Calculated properties

| crystal | space group | case | theory | remark | result |
|---|---|---|---|---|---|
| ruthenium at the Σ5 [001](210) symmetrical tilt grain boundary in fcc iridium | - | substitutional (Ir replaced), solute loading 6.05 atoms per nm² | PBEsol + spin-orbit coupling + Landauer transport | the same calculation in r2SCAN missed its lab check on pure metals' clean boundaries; the solute hardly binds there; the solute's site lies off the boundary plane; may not be converged | impurity-induced excess boundary resistance (resistance × area) 0.118 fΩ m²; specific resistance 0.614 fΩ m²; average electron reflection coefficient 54.6 %; Landauer conductance per unit cross-sectional area 0.8888 ×10¹⁵ S/m² |
| α-cristobalite SiO2(101) surface with 4.9 single silanol groups per nm² | - | C atom (in C4H12NO3Si; bonded to 3 H and Si; one of 2 alike) of the adsorbed product of the step O-SiMe2(NMe2)* + O3 → O-SiMe2(NMeCH2-OOOH)* (earlier: SiMe2(NMe2)2 binds at O-H and loses NMe2 as HNMe2), adsorbed at a surface density of 0.61 × 10¹⁴ per cm² | PBEsol ΔSCF on r2SCAN+rVV10 geometries | not checked against measurements; the product may have lower forms | ΔBE(C 1s) relative to C bonded to 3 H and 1 Si in Me2Si(NMe2)2(g) 0.19 eV |
| copper substituting for ruthenium at the Σ9 (221)[1-10] symmetric tilt grain boundary in CsCl-type RuAl | - | 1 solute atom per 0.80 nm² | GGA-PBEsol | not checked against measurements | solute segregation energy to the energetically preferred site from a substitutional site in bulk RuAl (negative if bound) -0.17 eV |
| rutile germanium dioxide | - | Al–H complex (Al_{Ge}–H_{i}), in the q = 0 charge state | r²SCAN | - | Bader effective charge of an individual O atom at a distance of 1.0 Å from the defect center -1.36 e; Bader effective charge of an individual O atom at a distance of 1.6 Å from the defect center -1.37 e; Bader effective charge of an individual O atom at a distance of 2.1 Å from the defect center -1.38 e; Bader effective charge of an individual O atom at a distance of 2.3 Å from the defect center -1.39 e; Bader effective charge of an individual Ge atom at a distance of 2.4 Å from the defect center 2.57 e; q_Bader(O) for one atom 2.6 Å from the defect center (lower of 2 distinct values at this distance) -1.37 e |
| *AlH3 → *AlH2 + *H over Rh(111) | - | - | r2SCAN+rVV10//rev-vdW-DF2 | the same calculation in rev-vdW-DF2 missed its lab check; the slab's lower magnetic state isn't used | Ea from the adsorbed reactant 0.05 eV; transition-state level on the energy profile, with the gas-phase reactant as zero -4.19 eV |
| gaseous IrBr(CO)⁻ | - | doublet, anion of: bromo(carbonyl)iridium | ωB97X-D3(BJ) | - | zero-point energy 0.249 eV; lowest harmonic vibrational frequency 68 1/cm; highest ν_harm 1996 1/cm |
| the gas-phase dissociation BeMe2⁺ → BeMe + CH3⁺ | - | - | ωB97M-V//ωB97X-D3(BJ) | not checked against measurements | E_diss at 0 K 3.90 eV |
| gaseous TiMe3 | - | name: trimethyltitanium | ωB97M-V without VV10//ωB97X-D3(BJ) | - | electric dipole moment 1.00 D |
| layered hexagonal (held flat) Al0.67Sc0.33N with Mg on 2.08% of the cation sites and Ti on 2.08% of the cation sites | - | stress-free, one quasi-random Al30Sc16TiMgN48 cell | r2SCAN+rVV10 | - | effective coordination number (ECN) of Ti 4.8; mean bond length of titanium atoms 1.999 Å; effective coordination number (ECN) of N 4.6; mean bond length of nitrogen atoms 2.018 Å |
| non-crystalline In–Ga–Zn oxide with [In]:[Ga]:[Zn] = 3:1:1 | - | O atom (bonded to 1 In, 2 Ga and 1 Zn; 3.68 Å from the defect) at an O vacancy holding one H (charge -1; as H on metal; the missing O was bonded to 2 In and 1 Zn; nearest metals In at 1.6 Å, In at 2.1 Å, In at 2.2 Å, Zn at 2.6 Å and Zn at 3.1 Å) | r²SCAN | such values missed their lab check; a learned potential made the glass; it may ionize in a larger cell; metals trap two of the electrons, and in HSE06 such forms are almost never as stable as charge +1 | ¹⁷O NMR quadrupolar coupling parameter C_Q -2.50 MHz; asymmetry parameter of the nuclear quadrupole interaction 0.41 |
| α-Ga2O3 | R-3c | interstitial Fe | HSE | a lower state may be missing; this method missed its lab check on levels | zero-phonon line for electron capture in charge state +3 2.58 eV; Franck–Condon relaxation energy on electron trapping by the +3 charge state 1.06 eV; average phonon energy ⟨ħω⟩ for electron trapping at a defect of charge +3 71 meV; Huang–Rhys factor (lower bound) for electron capture in the +3 charge state 15.0; classical electron capture barrier for charge state +3 0.54 eV; emission peak energy for radiative electron capture in charge state +3 1.52 eV |
| chlorinated m-HfO2(-111), Cl areal density 9.2 × 10¹⁴ cm⁻² | - | reaction Hf(hfac)* + Cl* + Hhfac(g) → Hf(hfac)2* + HCl(g) at a top Hf atom (originally bonded to 4 O and 3 Cl), simulation cell with a 1.31 nm² cross-section parallel to the surface | ωB97M-V//r2SCAN+rVV10 | not checked against measurements; includes the strain of a crowded layer; may include a rearrangement of the surface | energy of reaction for ligand uptake -0.58 eV |
| the aqueous reaction CH3C(O)OOH + SiF(SiH3)3 → CH3COOH + SiF(SiH3)2(OSiH3) | - | undissociated molecules at 1 mol/L in pure water, no explicit solvent | LC-ωPBE-D3(BJ)/SMD//B3LYP-D4 | checked against only a few measurements | ΔG of reaction (25 °C) -510.9 kJ/mol |
| substitutional nitrogen impurity (N_O) in an amorphous oxide of In and Zn in the atomic ratio 1:1 | - | site: O, original first shell: 3 Zn at 1.97/1.98/2.02 Å + 1 In at 2.21 Å | DD-PBE0 | a learned potential made the glass; not checked against measurements, and a related check on crystals missed; one site in one model | transition level (-/+) below Ec 0.86 eV; transition level (-/+) above Ev 1.67 eV |
| rutile TiO2 with 1 La for Ti and 1 interstitial H in 16 formula units | - | lowest arrangement found, stress-free, space group P1, the ideal rutile cell's axes a ≤ b | DFT-LDA | the same calculation in PBEsol on the r2SCAN+rVV10 structure missed its lab check; the rutile cell is partly reconstructed; the rutile cell can't hold a distortion that may lower it | optical dielectric constant along the a axis 6.96; optical dielectric constant along the b axis 6.97; optical dielectric constant along the c axis 8.08 |
| the gas-phase dissociative ionization e⁻ + NiCl2(C2H4) → NiCl(C2H4) + Cl⁺ + 2 e⁻ | - | - | B2GP-PLYP-D3(BJ)//ωB97X-D3(BJ) | not checked against measurements; spin-contaminated | thermodynamic threshold energy at 0 K 15.05 eV |
| β-silicon nitride | - | Si-on-N antisite (Si_{N}), most favourable atomic arrangement for each defect charge | r²SCAN | one charge would lose its carrier to a band; not checked against measurements | double donor level (+/2+) above Ev -0.24 eV; pressure dependence of the (+2/+1) level above EV, d(ET − EV)/dP 4 meV/GPa; linear pressure coefficient of E_CBM − ε(+2/+1) 10 meV/GPa |
| clean Ru(0001) | - | Cl atom (bonded to 3 Ru of the surface) of the adsorbed product of the step MoOCl4 → MoOCl3* + Cl*, adsorbed at a surface density of 0.99 × 10¹⁴ per cm² | RPBE ΔSCF on r2SCAN+rVV10 geometries | its lab check passed, but had no case like this; the product may have lower forms | EB(Cl 2p3/2) (EF = 0, calibrated to one experimental line) 198.88 eV |
| gas-phase dissociation Ru(cod)⁻ → Ru⁻ + cod | - | cod: 1,5-cyclooctadiene | ωB97M-V//ωB97X-D3(BJ) | not checked against measurements; an atom's spin-orbit lowering may be too small; more diffuse functions might bind the anion more | E_diss at 0 K 1.97 eV |
| am-InGaZnO4 | - | Ga atom (bonded to 4 O; 2.66 Å from the defect) at interstitial H (charge +1; as a hydroxyl; nearest metals In at 2.4 Å, Zn at 2.5 Å, Zn at 2.6 Å, In at 2.6 Å and Ga at 2.7 Å) | r²SCAN | not checked against measurements; a learned potential made the glass; without the cell's charged background, about 0.2 eV higher per unit of positive charge; with the core hole its sign may differ | initial-state Ga 1s core-level shift (CLS) from the mean Ga binding energy in the defect-free film 0.26 eV; initial-state Ga 1s core-level binding energy shift relative to the same atom in the defect-free structure 0.18 eV |
| gas-phase dissociative ionization e⁻ + PdCp(NH2) → PdCp + NH2⁺ + 2 e⁻ | - | - | ωB97M-V//ωB97X-D3(BJ) | not checked against measurements; a structure keeps a stray imaginary mode | thermodynamic threshold energy at 0 K 13.18 eV |
| isolated neutral F–Tc diatomic system | - | lowest-lying electronic state obtained | scalar-relativistic r2SCAN | - | energy difference ΔE between the second-lowest and lowest electronic configurations found at a separation of 0.2 Å 0.24 eV; energy difference ΔE between the second-lowest and lowest electronic configurations found at a separation of 0.25 Å 0.56 eV; energy difference ΔE between the second-lowest and lowest electronic configurations found at a separation of 0.3 Å 0.45 eV; energy difference ΔE between the second-lowest and lowest electronic configurations found at a separation of 0.35 Å 0.23 eV; energy difference ΔE between the second-lowest and lowest electronic configurations found at a separation of 0.4 Å 0.19 eV; energy difference ΔE between the second-lowest and lowest electronic configurations found at a separation of 0.45 Å 0.35 eV |
| the gas-phase dissociative ionization e⁻ + ZrCl2(NEtMe) → ZrCl(NEtMe) + Cl⁺ + 2 e⁻ | - | - | r2SCAN-D4//ωB97X-D3(BJ) | not checked against measurements; a ground state's spin is unsure | thermodynamic threshold energy at 0 K 18.41 eV |
| a free-standing (111) film of 5 cation layers cut from polar orthorhombic (Pca21) ZrO2 | - | polar axis c, with 1 × (O added as a peroxide) on each face per 46 Å² cell | r2SCAN on r2SCAN+rVV10 geometries | not checked against measurements; it may have no barrier to the lower form; only metastable | ΔE_vac (P+ surface minus P− surface) -1.89 eV |